LaSn<sub>2</sub>Pb (P4/mmm) | LDA | E<sub>form</sub>: -0.60 eV atom⁻¹
InW<sub>3</sub> (Fm-3m) | PW91 | E<sub>form</sub>: 0.58 eV atom⁻¹
AlBNAs (R3m) | PBEsol | E<sub>form</sub>: -0.59 eV atom⁻¹
Ag<sub>2</sub>AuGe (F-43m) | PBEsol+D3(BJ) (remark: doubtful: it includes the strain energy of another functional's geometry) | E<sub>form</sub>: 0.04 eV atom⁻¹
Hf<sub>2</sub>CN (R3m) | PBEsol | E<sub>form</sub>: -0.97 eV atom⁻¹
VMoN<sub>2</sub> (Imm2) | r2SCAN | E<sub>form</sub>: -0.91 eV atom⁻¹
TaWMo<sub>2</sub> (Cmm2) | LDA (remark: doubtful: it includes the strain energy of another functional's geometry) | E<sub>form</sub>: -0.07 eV atom⁻¹
B<sub>4</sub>PN<sub>3</sub> (P-43m) | PET-OMat-S (machine-learned potential) | E<sub>form</sub>: -0.59 eV atom⁻¹
K<sub>4</sub>BeSb<sub>2</sub> (R-3m) | PET-OMat-S (machine-learned potential) | E<sub>form</sub>: -0.36 eV atom⁻¹
cubic Rb2GeF6 (Fm-3m) | r²SCAN+rVV10 (remark: doubtful: it includes the strain energy of another functional's geometry) | E<sub>form</sub>: -3.04 eV atom⁻¹
Y3Mg2Tl (P-3m1) | LDA | E<sub>form</sub>: -0.27 eV atom⁻¹
tetragonal TlInSe2 (I4/mcm) | r2SCAN | E<sub>form</sub>: -0.67 eV atom⁻¹
W<sub>3</sub>Re<sub>2</sub> (R-3m) | optB86b-vdW | E<sub>form</sub>: 0.07 eV atom⁻¹
ScAu<sub>2</sub>Al (Fm-3m) | PBEsol | E<sub>form</sub>: -0.74 eV atom⁻¹
AuPd<sub>2</sub>Sn (P-6m2) | vdW-DF-cx (remark: doubtful: it relaxed to a cell whose proportions differ from the given one's by over 8%) | E<sub>form</sub>: -0.21 eV atom⁻¹
TiMo (Pm-3m) | PBE | E<sub>form</sub>: -0.04 eV atom⁻¹
In<sub>2</sub>PAs (I-42d) | LDA | E<sub>form</sub>: -0.21 eV atom⁻¹
cubic perovskite cesium calcium bromide | PW91 | E<sub>form</sub>: -2.25 eV atom⁻¹
Pb<sub>2</sub>NH (R-3m) | PBEsol | E<sub>form</sub>: 0.47 eV atom⁻¹
ScGaN<sub>2</sub> (P3m1) | PET-OMat-S (machine-learned potential) | E<sub>form</sub>: -1.05 eV atom⁻¹
anatase titanium dioxide | r2SCAN | E<sub>form</sub>: -3.37 eV atom⁻¹ [experimental value: formation enthalpy -941.4 kJ/mol, or -3.252 eV/atom (anatase, 298 K)]
LiAgGe (P6<sub>3</sub>/mmc) | LDA | E<sub>form</sub>: -0.21 eV atom⁻¹
HfNb<sub>2</sub>CN<sub>2</sub> (P-3m1) | r2SCAN | E<sub>form</sub>: -1.27 eV atom⁻¹
RuCu<sub>2</sub>Al (Fm-3m) | MACE-MPA-0 (machine-learned potential) | E<sub>form</sub>: -0.02 eV atom⁻¹